Simulation summary

crystal, space group, theory, ΔEf [eV/atom]
BiCuP2S6, #2, r2SCAN+rVV10, -0.4